{"formula": "ZnSbI", "sg": "Cmcm", "case": "2D sheet, 1-layer", "xc": "DFT-LDA", "calculated electronic band gap [eV]": 0.60}
{"formula": "TiNbMnRu(110) surface", "sg": "P4mm", "case": "15.0 Å thick layer", "xc": "HSE06 hybrid DFT", "calculated electronic band gap [eV]": 0.00}
{"formula": "strontium selenite(001) surface", "sg": "P2_1/m", "case": "12.5 Å thick layer", "xc": "HSE06 hybrid DFT", "calculated electronic band gap [eV]": 5.17}
{"formula": "LaVNiP2", "sg": "I-4m2", "xc": "HSE06 hybrid DFT", "calculated electronic band gap [eV]": 0.00}
{"formula": "Zr3Ti2Zn", "sg": "P4/mmm", "xc": "r2SCAN meta-GGA", "calculated electronic band gap [eV]": 0.00}
{"formula": "In4ZrTe4", "sg": "P-1", "xc": "HSE06 hybrid DFT", "calculated electronic band gap [eV]": 0.35}
{"formula": "ZrV2SnSe8", "sg": "C2", "case": "2D sheet, 2-layer", "xc": "HSE06+D3(BJ)", "remark": "doubtful: the cells may differ in a second way, such as a distortion that only some of them made, so their differences needn't come from the stated change", "calculated electronic band gap [eV]": 0.69}
{"formula": "Ag2Al", "sg": "P2_1/m", "xc": "HISS", "calculated electronic band gap [eV]": 0.00}